Computed values

1. CrCo4Al3 in Im-3m: DFT (PBE) largest atomic magnetic moment 1.76 μB, saturation magnetisation μ_0M_s 0.38 T, Fermi-level spin polarization magnitude 99 %, magnetic energy difference ΔE = E_other − EFM (lowest-energy other order) 103 meV per magnetic atom
2. potassium actinium technetium oxide (KAcTc2O6) in P4/mmm: r2SCAN+rVV10 largest atomic magnetic moment 1.35 μB, saturation magnetisation μ_0M_s 0.00 T, magnetic energy difference ΔE = E_other − EFM (lowest-energy other order) -418 meV per magnetic atom
3. Ca6NiCd2 intermetallic in Immm: DFT (r2SCAN) largest atomic magnetic moment 0.07 μB, saturation magnetisation μ_0M_s 0.00 T, Fermi-level spin polarization magnitude 0.0 %, magnetic energy difference ΔE = E_other − EFM (lowest-energy other order) 1 meV per magnetic atom
4. lithium manganese beryllium phosphide (Li3Mn2BeP3) in Cm: r2SCAN+rVV10 largest atomic magnetic moment 3.71 μB, saturation magnetisation μ_0M_s 0.00 T, magnetic energy difference ΔE = E_other − EFM (lowest-energy other order) -565 meV per magnetic atom
5. Ag2RuO2(AsO4) in C2/m: DFT (r2SCAN) largest atomic magnetic moment 1.12 μB, saturation magnetisation μ_0M_s 0.00 T
6. manganese iron carbide (Mn5FeC3) in P21: DFT (r2SCAN) largest atomic magnetic moment 2.52 μB, saturation magnetisation μ_0M_s 1.92 T, Fermi-level spin polarization magnitude 26 %, magnetic energy difference ΔE = E_other − EFM (lowest-energy other order) 43 meV per magnetic atom
7. rubidium chromium tungsten oxide (Rb2CrW2O8) in C2/m: DFT (r2SCAN) largest atomic magnetic moment 3.03 μB, saturation magnetisation μ_0M_s 0.00 T, magnetic energy difference ΔE = E_other − EFM (lowest-energy other order) -7 meV per magnetic atom
8. Fe3Cr2O7F7 in P-1: DFT (PBE) largest atomic magnetic moment 3.73 μB, saturation magnetisation μ_0M_s 0.00 T, magnetic energy difference ΔE = E_other − EFM (lowest-energy other order) -232 meV per magnetic atom